DFT results

1. bare TiN(100) vs. amorphous SiO2 (4.1 OH nm⁻²), initial uptake of W(CO)6 after the inhibitor (dimethylamino)trimethylsilane (100 Pa; a full layer wherever it stays), precursor at 10 Pa: transition-state theory on rev-vdW-DF2//r2SCAN+rVV10 (no better than guessing on published processes) (remark: this method missed its lab check on sticking probabilities; first steps on ideal surfaces, not a film's selectivity; one patch of a glass that a learned potential made; the limits are for a further step that takes 1 s or no time; the slab has a lower form; this approach missed its lab check on selectivity; uptake on SiO2 is rough) lower bound on log₁₀(r_TiN(100)/r_SiO2) at 150 °C 21.9, lower bound on log₁₀(r_TiN(100)/r_SiO2) at 250 °C 14.9, upper limit of the common logarithm of the ratio of the uptake rate on the (100) surface of TiN to that on SiO2 at 150 °C 27.6, upper limit of the common logarithm of the ratio of the uptake rate on the (100) surface of TiN to that on SiO2 at 250 °C 22.7